First-principles data

Pt4Cr (I4/m) by PBEsol+SOC (remark: not the ground state) → magnetic moment per atom 0.5 Bohr magnetons per atom
Co6Mn5Si (Immm), +3% equibiaxial strain in (001) by PBEsol → magnetic moment per atom 1.8 Bohr magnetons per atom